Within r²SCAN+rVV10, the reaction O-TaCl4* + ZnEt2 → O-TaEtCl3* + ZnEtCl (ligand swap with a co-reactant; following O-H* + TaCl5 → O-TaCl4* + HCl; the grafted Ta is bonded to one O and one OH of the surface) on hydroxylated (101) surface of α-cristobalite SiO2, 4.9 OH nm⁻², all single silanols (A = 1.63 nm² per surface cell) is found to have a zero-point vibrational contribution to ΔE_ads in the pre-reaction state of 0.01 eV and a ZPE contribution to the overall reaction energy, with reactants and products both at infinite separation of -0.03 eV.
An O atom (bonded to 1 In, 1 Ga and 2 Zn; 2.70 Å from the defect) at an O vacancy (charge 0; the missing O was bonded to 1 In, 1 Ga and 2 Zn; nearest metals Zn at 2.1 Å, Ga at 2.2 Å, In at 2.3 Å, Zn at 2.4 Å and Zn at 3.0 Å) in underdense amorphous InGaZnO4 of density 4.75 g/cm³ was studied in r²SCAN (remark: such values missed their lab check; a learned potential made the glass), where its oxygen-17 quadrupolar coupling C_Q equals 2.15 MHz and its quadrupole asymmetry parameter η equals 0.44.